DFT results

crystal  system  method  remark  log10 of the permeability in mol/(m s Pa) (that cell's, dilute gas, 25 °C)
Si32P4O74 model of phosphosilicate glass with one phosphorus atom per eight silicon atoms  one NH3 molecule, at one cell's bottleneck, in a ring of 8 Si and 8 O atoms, centred 1.89 Å from the nearest atom of the undisturbed glass, closest contact H to O 1.95 Å  transition-state theory on r2SCAN+rVV10  not checked against measurements; the glass is a bond-switching model; may hold only below about 10^3 Pa; a lower path may be missing; uncertain by an order of magnitude or more; a real film may be far more permeable  -26.2